Calculated properties

[HSE06+D3] SiGeSb2Se6 (R-3), R-3 ordered phase, 100% dissimilar pairs: calculated density = 5.024 g/cm^3, average nearest-neighbour interatomic distance = 2.429 angstrom, unit-cell edge length a = 6.717 angstrom, cell length c = 41.52 angstrom
[DFT-PBEsol] CoIrLaCa (Amm2): calculated density = 7.805 g/cm^3, average nearest-neighbour interatomic distance = 2.600 angstrom, unit-cell edge length a = 4.214 angstrom, b = 4.293 angstrom, cell length c = 10.12 angstrom, average nearest-neighbor distance at the 2-coordinate Co site = 2.308 angstrom
[DFT-r2SCAN] In6GaAs7 (R3): calculated density = 5.517 g/cm^3, average nearest-neighbour interatomic distance = 2.577 angstrom, unit-cell edge length a = 11.30 angstrom, cell length c = 10.47 angstrom, average nearest-neighbor distance at the 4-coordinate As site = 2.618 angstrom
[DFT-r2SCAN] Sn4MgSe5 (I4/m): calculated density = 5.605 g/cm^3, average nearest-neighbour interatomic distance = 2.798 angstrom, unit-cell edge length a = 9.397 angstrom, cell length c = 5.998 angstrom, average nearest-neighbor distance at the 6-coordinate Se site = 2.985 angstrom